Calculated properties

At the r2SCAN+rVV10 level, InCp adsorbed on hydroxylated bixbyite In2O3(111), with 3.4 bridging OH per nm² (coverage 0.56 per nm², intact) shows a nearest nonbonded approach of adsorbate C to surface In of 2.98 Å and a largest In-C bond length change upon adsorption of 0.012 Å.